First-principles data

crystal; case; functional; remark; energy barrier for the domain wall to step through the defect in the easier direction [eV]; harder-direction activation barrier for a domain-wall step across the defect [eV]; domain-wall propagation barrier in the absence of the defect, at equal wall area [eV]
a vacancy of O at the 180° domain wall on (010) in polar orthorhombic (Pca21) HfO2; with the tetragonal pattern kept and the polar layers in register, at -2% biaxial strain across the polar axis, charge 0, defect at (0.25, 0.75, 0.25) of the non-polar parent's cell, 3-fold O site, one defect per 52 Å² of wall, wall moving with oxygen staying in its cation tetrahedron; LDA on r2SCAN+rVV10 geometries; "not checked against measurements; may be far too low, as this method favours a form midway through the step"; 0.027; 0.028; 0.064